First-principles data

According to r2SCAN meta-GGA, the 12 O atoms (those within 4 Å of the defect) at interstitial H (charge -1; as H on metal; nearest metals Ga at 1.6 Å, Ga at 2.1 Å, Zn at 3.3 Å, In at 3.3 Å and Ga at 3.3 Å) in amorphous InGaZnO4 (remark: not checked against measurements; a learned potential made the glass; usually not the lowest form at this charge; without the cell's charged background, about 0.2 eV higher per unit of positive charge) has a mean O 1s ΔBE (initial state, same atoms, defective minus defect-free) of -0.12 eV.